Computed values

r²SCAN gives CsCdP3O9 (space group Pnma) a 5p orbital population per Cs atom (occupied states) of 6.0, a normalized first moment of the occupied Cs 5p projected density of states about the VBM of -5.43 eV, a 4d orbital population per Cd atom (occupied states) of 10, a normalized first moment of the occupied Cd 4d projected density of states about the VBM of -5.26 eV, a 3p orbital population per P atom (occupied states) of 1.1 and a normalized first moment of the occupied P 3p projected density of states about the VBM of -5.48 eV.